First-principles data

Crystal; Symmetry; System; Functional; Δμ_tot [μB]
SeO2; P42/mbc; neutral Se vacancy, Se-rich; r2SCAN+rVV10; 0.0